Formula & Symmetry & System & Functional & Remark & Result \\
\hline
O₃SbY₃ & C2/m, No. 12 & negative charge carriers (e⁻) & r2SCAN+SOC & The undoped crystal's own electrons and holes change the coefficient by 10 μV/K or more up to 10¹⁹ per cm³ at 600 K and up to 10²⁰ at 900 K, and the second set's often at heavier doping and lower temperature too. Those values, of which some even have their sign reversed, hang on the gap, and on giving electrons and holes the same relaxation time. r2SCAN usually makes a gap too narrow. HSE06 gives these bands a gap of 0.95 eV & Seebeck coefficient S at T = 300 K and doping concentration 1e+18 cm⁻³ -707 μV/K; Seebeck coefficient S at T = 300 K and doping concentration 1e+19 cm⁻³ -508 μV/K; Seebeck coefficient S at T = 300 K and doping concentration 1e+20 cm⁻³ -310 μV/K; Seebeck coefficient S at T = 300 K and doping concentration 1e+21 cm⁻³ -114 μV/K \\
K6MgO4 & P63mc & holes & r2SCAN+SOC & - & Seebeck coefficient S at T = 300 K and doping concentration 1e+18 cm⁻³ 650 μV/K; Seebeck coefficient S at T = 300 K and doping concentration 1e+19 cm⁻³ 452 μV/K; Seebeck coefficient S at T = 300 K and doping concentration 1e+20 cm⁻³ 257 μV/K; Seebeck coefficient S at T = 300 K and doping concentration 1e+21 cm⁻³ 81 μV/K \\
Cu₂O₇Sr₄ & P2₁/c, No. 14 & negative charge carriers (e⁻) & HSE06+SOC & - & Seebeck coefficient S at T = 300 K and doping concentration 1e+18 cm⁻³ -672 μV/K; Seebeck coefficient S at T = 300 K and doping concentration 1e+19 cm⁻³ -474 μV/K; Seebeck coefficient S at T = 300 K and doping concentration 1e+20 cm⁻³ -276 μV/K; Seebeck coefficient S at T = 300 K and doping concentration 1e+21 cm⁻³ -90 μV/K \\
BeCN₂ & I-4m2, No. 119 & p-type conduction & r2SCAN+SOC & - & Seebeck coefficient S at T = 300 K and doping concentration 1e+18 cm⁻³ 613 μV/K; Seebeck coefficient S at T = 300 K and doping concentration 1e+19 cm⁻³ 415 μV/K; Seebeck coefficient S at T = 300 K and doping concentration 1e+20 cm⁻³ 222 μV/K; Seebeck coefficient S at T = 300 K and doping concentration 1e+21 cm⁻³ 69 μV/K \\
Ag₆SeTe₂ & C2/m, No. 12 & negative charge carriers (e⁻) & r2SCAN+SOC & The undoped crystal's own electrons and holes change the coefficient by 10 μV/K or more up to 10¹⁸ per cm³ at 300 K, up to 10¹⁹ at 600 K and up to 10¹⁹ at 900 K, and the second set's often at heavier doping and lower temperature too. Those values hang on the gap, and on giving electrons and holes the same relaxation time. r2SCAN usually makes a gap too narrow. HSE06 gives these bands a gap of 0.07 eV & Seebeck coefficient S at T = 300 K and doping concentration 1e+18 cm⁻³ -119 μV/K; Seebeck coefficient S at T = 300 K and doping concentration 1e+19 cm⁻³ -120 μV/K; Seebeck coefficient S at T = 300 K and doping concentration 1e+20 cm⁻³ -34 μV/K \\
KHC3O2 & P21/c & holes & r2SCAN+SOC & The holes are so heavy that they may hop rather than move in bands, which the calculation assumes & Seebeck coefficient S at T = 300 K and doping concentration 1e+18 cm⁻³ 814 μV/K; Seebeck coefficient S at T = 300 K and doping concentration 1e+19 cm⁻³ 616 μV/K; Seebeck coefficient S at T = 300 K and doping concentration 1e+20 cm⁻³ 417 μV/K; Seebeck coefficient S at T = 300 K and doping concentration 1e+21 cm⁻³ 216 μV/K \\
Hg₂MgS₃ & Cmc2₁, No. 36 & negative charge carriers (e⁻) & r2SCAN+SOC & - & Seebeck coefficient S at T = 300 K and doping concentration 1e+18 cm⁻³ -260 μV/K; Seebeck coefficient S at T = 300 K and doping concentration 1e+19 cm⁻³ -99 μV/K; Seebeck coefficient S at T = 300 K and doping concentration 1e+20 cm⁻³ -28 μV/K \\
BaF₆Pb & R-3, No. 148 & negative charge carriers (e⁻) & r2SCAN+SOC & - & Seebeck coefficient S at T = 300 K and doping concentration 1e+18 cm⁻³ -467 μV/K; Seebeck coefficient S at T = 300 K and doping concentration 1e+19 cm⁻³ -272 μV/K; Seebeck coefficient S at T = 300 K and doping concentration 1e+20 cm⁻³ -106 μV/K; Seebeck coefficient S at T = 300 K and doping concentration 1e+21 cm⁻³ -26 μV/K \\
Al₂AsCuSe₂ & I-4m2, No. 119 & p-type conduction & r2SCAN+SOC & The undoped crystal's own electrons and holes change the coefficient by 10 μV/K or more up to 10¹⁸ per cm³ at 900 K, and the second set's often at heavier doping and lower temperature too. Those values hang on the gap, and on giving electrons and holes the same relaxation time. r2SCAN usually makes a gap too narrow. HSE06 gives these bands a gap of 1.77 eV & Seebeck coefficient S at T = 300 K and doping concentration 1e+18 cm⁻³ 568 μV/K; Seebeck coefficient S at T = 300 K and doping concentration 1e+19 cm⁻³ 373 μV/K; Seebeck coefficient S at T = 300 K and doping concentration 1e+20 cm⁻³ 195 μV/K; Seebeck coefficient S at T = 300 K and doping concentration 1e+21 cm⁻³ 82 μV/K \\
Sn3GeTe4 & R3m & holes & r2SCAN+SOC & The undoped crystal's own electrons and holes change the coefficient by 10 μV/K or more up to 10¹⁸ per cm³ at 300 K, up to 10¹⁹ at 600 K and up to 10¹⁹ at 900 K, and the second set's often at heavier doping and lower temperature too. Those values hang on the gap, and on giving electrons and holes the same relaxation time. r2SCAN usually makes a gap too narrow. HSE06 gives these bands a gap of 0.17 eV & Seebeck coefficient S at T = 300 K and doping concentration 1e+18 cm⁻³ 222 μV/K; Seebeck coefficient S at T = 300 K and doping concentration 1e+19 cm⁻³ 107 μV/K; Seebeck coefficient S at T = 300 K and doping concentration 1e+20 cm⁻³ 101 μV/K; Seebeck coefficient S at T = 300 K and doping concentration 1e+21 cm⁻³ 31 μV/K \\
K2NiF4-type F₄MgRb₂ & - & negative charge carriers (e⁻) & HSE06+SOC & - & Seebeck coefficient S at T = 300 K and doping concentration 1e+18 cm⁻³ -406 μV/K; Seebeck coefficient S at T = 300 K and doping concentration 1e+19 cm⁻³ -215 μV/K; Seebeck coefficient S at T = 300 K and doping concentration 1e+20 cm⁻³ -69 μV/K \\
LiNiH3 & Pm-3m & electrons & r2SCAN+SOC & The undoped crystal's own electrons and holes change the coefficient by 10 μV/K or more up to 10²¹ per cm³ at 300 K, up to 10²¹ at 600 K and up to 10²¹ at 900 K, and the second set's often at heavier doping and lower temperature too. Those values hang on the overlap, and on giving electrons and holes the same relaxation time. r2SCAN can close a real gap. HSE06 gives these bands no gap & Seebeck coefficient S at T = 300 K and doping concentration 1e+18 cm⁻³ -1 μV/K; Seebeck coefficient S at T = 300 K and doping concentration 1e+19 cm⁻³ -1 μV/K; Seebeck coefficient S at T = 300 K and doping concentration 1e+20 cm⁻³ -2 μV/K; Seebeck coefficient S at T = 300 K and doping concentration 1e+21 cm⁻³ -2 μV/K \\
AgBiTe₂ & R-3m, No. 166 & negative charge carriers (e⁻) & r2SCAN+SOC & The undoped crystal's own electrons and holes change the coefficient by 10 μV/K or more up to 10²⁰ per cm³ at 300 K, up to 10²⁰ at 600 K and up to 10²⁰ at 900 K, and the second set's often at heavier doping and lower temperature too. Those values, of which some even have their sign reversed, hang on the overlap, and on giving electrons and holes the same relaxation time. r2SCAN can close a real gap. HSE06 gives these bands a gap of 0.15 eV & Seebeck coefficient S at T = 300 K and doping concentration 1e+18 cm⁻³ 17 μV/K; Seebeck coefficient S at T = 300 K and doping concentration 1e+19 cm⁻³ -7 μV/K; Seebeck coefficient S at T = 300 K and doping concentration 1e+20 cm⁻³ -98 μV/K; Seebeck coefficient S at T = 300 K and doping concentration 1e+21 cm⁻³ -38 μV/K \\
Ge₆N₈Sr & Imm2, No. 44 & p-type conduction & HSE06+SOC & - & Seebeck coefficient S at T = 300 K and doping concentration 1e+18 cm⁻³ 660 μV/K; Seebeck coefficient S at T = 300 K and doping concentration 1e+19 cm⁻³ 462 μV/K; Seebeck coefficient S at T = 300 K and doping concentration 1e+20 cm⁻³ 268 μV/K; Seebeck coefficient S at T = 300 K and doping concentration 1e+21 cm⁻³ 101 μV/K \\
Ga₂S₄Zn & P-42m, No. 111 & p-type conduction & r2SCAN+SOC & - & Seebeck coefficient S at T = 300 K and doping concentration 1e+18 cm⁻³ 637 μV/K; Seebeck coefficient S at T = 300 K and doping concentration 1e+19 cm⁻³ 440 μV/K; Seebeck coefficient S at T = 300 K and doping concentration 1e+20 cm⁻³ 248 μV/K; Seebeck coefficient S at T = 300 K and doping concentration 1e+21 cm⁻³ 104 μV/K \\
As₄Ni₂Pd₂TiZr₂ & Pm, No. 6 & negative charge carriers (e⁻) & HSE06+SOC & - & Seebeck coefficient S at T = 300 K and doping concentration 1e+18 cm⁻³ 2 μV/K; Seebeck coefficient S at T = 300 K and doping concentration 1e+19 cm⁻³ 1 μV/K; Seebeck coefficient S at T = 300 K and doping concentration 1e+20 cm⁻³ -5 μV/K; Seebeck coefficient S at T = 300 K and doping concentration 1e+21 cm⁻³ -39 μV/K \\